Q: What does r2SCAN+rVV10 give for orthorhombic BeSiS₃ (C222₁, no. 20)?
A: The shear modulus is 43 GPa and the Young's modulus is 105 GPa.

Task: estimate the r²SCAN result for tetragonal WAl (P4/nmm, no. 129).
Answer: shear modulus 124 GPa and Young's modulus 308 GPa

Task: estimate the r²SCAN result for tetragonal Fe₂Co₃Al (I4/mmm, no. 139).
Answer: shear modulus 122 GPa and Young's modulus 306 GPa

Task: estimate the r²SCAN result for cubic Pd₆Ag₂P (Fm3̄m, no. 225).
Answer: shear modulus 27 GPa and Young's modulus 78 GPa